First-principles data

ordered PbS0.125Se0.875 (space group Pmmm, No. 47), Vac_Pb⁰ defect (site 4 of 4), 32-atom cell / LC-ωPBE (remark: doubtful: differences from other cells or methods may come from unequal k-meshes, smearings or other settings) / theoretical widest DOS gap near the Fermi level E_F 4.350 eV / total spin moment m_s of the cell 2 μ_B / maximum local spin moment 0.136 μ_B